a (100)-oriented CdZnTe₂ surface (P-4m2) (outermost layer ZnTe, subsurface CdTe, from the bulk band edges) was studied in r2SCAN+rVV10, where its valence band maximum below the vacuum level equals 5.44 eV.
Within HSE, a (010)-oriented BaSrLaBiO₆ surface (P-1) (outermost layer O, subsurface O and O, from the bulk band edges) is found to have a valence band maximum below the vacuum level of 6.51 eV.